Crystal & Space group & System & Theory & Remark & E_form [eV per atom] \\
\hline
NOTi2 & P4/mmm & - & SevenNet-0 (machine-learned potential) & - & -2.08 \\
TaNb2SiGe & Pmc21 & 4 + 4 superlattice & r²SCAN & - & -0.58 \\
AuPd2Zn & P4/mmm & - & PET-MAD-S 1.6 (machine-learned potential) & - & -0.38 \\
B2PSb & Pmc2_1 & - & MS2 & doubtful: it includes the strain energy of another functional's geometry & -0.01 \\